Formula; Space group; System; Theory; Electron affinity (EA) [eV]
Cd₅SSeTe₃(11-20) slab; No. 160; t_film = 4.4 Å; PBEsol; 3.57